[r2SCAN+D3(BJ)] V4ZnAlC2 in P-6m2, (11-20) surface, 5.8 Å film (remark: doubtful: it includes the strain energy of another functional's geometry): surface energy = 3.26 J/m²
[SG4] RaGaAs in P3m1, #156, (11-20) surface, 6.5 Å slab (remark: doubtful: it includes the strain energy of another functional's geometry): surface energy = 0.47 J/m²
[MACE-MPA-0 (machine-learned potential)] CdSe in P42/mnm, (110) surface, 7.9 Å film: surface energy = 0.23 J/m²
[GGA-PBEsol] SrCaSi in F-43m, #216, (110) surface, 10.4 Å slab: surface energy = 0.66 J/m²
[GGA-PBEsol] Mg8AuAl2 in Immm, #71, (001) surface, 14.3 Å slab: surface energy = 0.76 J/m²
[r²SCAN] Ca4O3F2 in C2/m, (110) surface, 12.6 Å film: surface energy = 1.58 J/m²
[HSE] In5As2Sb3 in Cm, (010) surface, 9.0 Å film (remark: doubtful: it includes the strain energy of another functional's geometry): surface energy = 0.43 J/m²
[HSE] Ag2SnTiS4 in Pmn21, (110) surface, 10.5 Å film: surface energy = 0.08 J/m²
[r2SCAN+D3(BJ)-ATM] Ti2Nb3N5 in C2/m, (001) surface, 19.4 Å film: surface energy = 2.19 J/m²
[GGA-PBEsol] Ba3CaMg in Cmcm, #63, (010) surface, 12.1 Å slab: surface energy = 0.34 J/m²
[HSEsol] Hf5TaC6 in C2/m, (010) surface, 4.9 Å film (remark: doubtful: it includes the strain energy of another functional's geometry): surface energy = 4.17 J/m²
[GGA-PBEsol] Ca3Ga4Al2 in C2/m, #12, (010) surface, 6.6 Å slab: surface energy = 1.06 J/m²
[DFT-LDA] TiCoNiZn in F-43m, (110) surface, 4.1 Å film (remark: doubtful: it includes the strain energy of another functional's geometry): surface energy = 2.17 J/m²
[PET-OMAD-S (machine-learned potential)] La2PdAl6 in P-3m1, #164, (10-10) surface, 5.2 Å slab: surface energy = 0.89 J/m²
[r²SCAN] MgTi in P4/nmm, (101) surface, 13.7 Å film: surface energy = 1.47 J/m²
[GGA-PBEsol] WPd4 in I4/m, #87, (001) surface, 7.6 Å slab: surface energy = 2.44 J/m²
[PET-OMat-S (machine-learned potential)] ordered SrS0.25Se0.75 in P2/c, #13, (010) surface, 8.7 Å slab: surface energy = 0.67 J/m²
[HSE] Mg6Pt2Ag in P-3m1, #164, (10-11) surface, 10.8 Å slab (remark: doubtful: it includes the strain energy of another functional's geometry): surface energy = 0.83 J/m²
[optPBE-vdW] MgZn2Te3 in Cc, #9, (010) surface, 13.2 Å slab (remark: doubtful: it includes the strain energy of another functional's geometry): surface energy = 0.40 J/m²
[r2SCAN+D3(BJ)] Au2Ag in Cmcm, #63, (100) surface, 4.1 Å slab: surface energy = 1.41 J/m²
[HSE] ZnAlAsSe in R3m, #160, (11-20) surface, 6.0 Å slab: surface energy = 0.63 J/m²
[r²SCAN] NbRh in P4/mmm, (101) surface, 9.1 Å film: surface energy = 2.36 J/m²
[r2SCAN+rVV10] cotunnite HfO2 in Pnma, (010) surface, 4.9 Å film: surface energy = 1.40 J/m²
[HSE] Zr2Co3Al in P6_3/mmc, #194, (10-10) surface, 13.1 Å slab (remark: doubtful: it includes the strain energy of another functional's geometry): surface energy = 2.43 J/m²
[GGA-PBEsol] Sc4RhAu2Ag in R-3m, #166, (11-20) surface, 7.1 Å slab: surface energy = 1.27 J/m²
[HSE] CaPtAl in P4/nmm, (100) surface, 6.3 Å film (remark: doubtful: it includes the strain energy of another functional's geometry): surface energy = 1.05 J/m²
[rev-vdW-DF2] LaHg2 in P6/mmm, (11-20) surface, 5.0 Å film (remark: doubtful: it includes the strain energy of another functional's geometry): surface energy = 0.89 J/m²
[HSE] Mo3IrPt2 in P2/m, #10, (100) surface, 9.7 Å slab (remark: doubtful: it includes the strain energy of another functional's geometry): surface energy = 2.73 J/m²
[HSE] Ga5P2As2Sb in C2, #5, (100) surface, 4.5 Å slab (remark: doubtful: it includes the strain energy of another functional's geometry): surface energy = 1.24 J/m²
[GGA-PBEsol] Ca2Zn2SiGe in P-6m2, #187, (11-20) surface, 6.3 Å slab: surface energy = 1.26 J/m²
[GGA-PBEsol] Hf2ZrO in Pnna, #52, (110) surface, 9.4 Å slab: surface energy = 2.19 J/m²
[r2SCAN+rVV10] PbTe2 in Pa-3, #205, (001) surface, 15.3 Å slab: surface energy = 0.27 J/m²